Calculated properties

Crystal & System & Theory & Remark & Result \\
\hline
pristine GaN(10-10) & O atom (in Cl2MoO2; bonded to Mo, and to Ga of the surface) of reacted MoO2Cl2 (split into ClMoO2 (on Ga and N) and Cl (on Ga)), coverage 1.01 × 10¹⁴ cm⁻² & r2SCAN ΔSCF on r2SCAN+rVV10 geometries & its lab check passed, but had no case like this; other products may be lower; less sure, as electrons probably drifted into a level that the hole pulls down & core-level O 1s binding energy (from the vacuum level of the adsorbate-free surface, calibrated to one measured line) 536.17 eV \\
adsorbate-free Cu(111) & F atom (in F3Ge; bonded to Ge) of reacted GeF4 (split into F3Ge (on Cu) and F (on Cu)), coverage 1.14 × 10¹⁴ cm⁻² & r2SCAN ΔSCF on r2SCAN+rVV10 geometries & its lab check passed, but had no case like this; other products may be lower & core-level F 1s binding energy (from the Fermi level, calibrated to one measured line) 684.27 eV \\
MoO(OH)Cl* → MoO(OH)* + Cl* on the Mo/N-terminated β-Mo$_{2}$N(001) surface & - & rev-vdW-DF2 & this method puts whole depositions too far uphill & reaction energy (each species adsorbed separately) -0.30 eV \\
interstitial C at the coincidence interface of B20 CoSi(001) with Ru(0001) & one solute atom per 0.96 nm², matched at 5:15 surface cells, rotated by 11.6°, Ru strained by 2.5% and -1.4% & DFT (PBEsol) & not checked against measurements; an idealized interface, with no sites tried inside the Ru; the interface was relaxed in a higher electronic state & segregation energy from an interstitial site in bulk CoSi (negative if bound) (most stable site) -3.46 eV \\